gas-phase dissociative electron attachment e⁻ + Ni(allyl)2 → Ni(allyl)⁻ + allyl; ωB97M-V//ωB97X-D3(BJ) (remark: not checked against measurements); thermochemical onset at 0 K 2.70 eV
electron-induced heterolytic cleavage CF3O → COF2⁺ + F⁻ in the gas phase, parent molecule: trifluoromethoxy radical; r²SCAN-D4//ωB97X-D3(BJ) (remark: not checked against measurements); thermochemical onset at 0 K 10.57 eV
the gas-phase dissociative electron attachment e⁻ + BF3(NH3) → BF3⁻ + NH3; ωB97M-V//ωB97X-D3(BJ) (remark: not checked against measurements); thermochemical onset at 0 K 1.41 eV
dissociative attachment process e + CF3CF2CHF2 → F⁻ + CF3CF2CHF in the gas phase, parent molecule: 1,1,1,2,2,3,3-heptafluoropropane; r²SCAN-D4//ωB97X-D3(BJ) (remark: not checked against measurements); thermochemical onset at 0 K 1.53 eV